DFT results

HSE06 ΔSCF on r²SCAN+rVV10 geometries predicts that a C atom (bonded to 2 N and C) of gaseous N,N'-dimethylacetamidine (HMe-amd) (isolated molecule) has a core-level C 1s binding energy (from the vacuum level, calibrated to one measured line) of 292.22 eV and a core-level C 1s binding-energy shift (relative to C bonded to 4 H in gaseous CH4) of 1.38 eV.
ωB97M-V//ωB97X-D3(BJ) gives the gas-phase dissociation SeMe2 → SeMe + CH3 (remark: not checked against measurements) a bond dissociation energy at 0 K of 2.60 eV.
r²SCAN on r²SCAN+rVV10 geometries predicts that a C atom (in C10H10ClHf; bonded to H, 2 C and Hf, and to Ru of the surface; one of 2 alike) of reacted HfCp2Cl2 (split into C10H10ClHf (on Ru) and Cl (on Ru)) on clean Ru(0001) surface (coverage = 0.99/nm2) (remark: other products may be lower) has a Bader charge of C (ground state) of -0.33 e, a Bader charge of C (with the core hole, counting its charge) of -1.27 e, an adsorbate's gain of Bader electrons with the core hole (which overstates the charge transfer) of 0.73 and a range of the initial-state C 1s shifts over the like atoms (highest less lowest) of 0.25 eV.
DFT-r2SCAN gives an O atom (neighbours Zn at 1.94 Å (which has 4 O), Zn at 2.00 Å (4 O), Zn at 2.16 Å (5 O), In at 2.18 Å (6 O); H at 2.21 Å; 2.21 Å from the defect) with the most spin in its sphere at interstitial H (charge 0; as H on metal; nearest metals Zn at 1.7 Å, In at 2.7 Å, In at 2.7 Å, In at 2.8 Å and In at 3.0 Å) in amorphous multicomponent oxide with In, Ga and Zn cations in a mole ratio of 4:1:1 (remark: a learned potential made the glass; this form is never the stable one in HSE06) an isotropic ¹⁷O hyperfine coupling of -51.0 MHz, a principal ¹⁷O hyperfine value (smallest in size) of -7.0 MHz, a principal ¹⁷O hyperfine value (middle in size) of -7.0 MHz and a principal ¹⁷O hyperfine value (largest in size) of -139 MHz.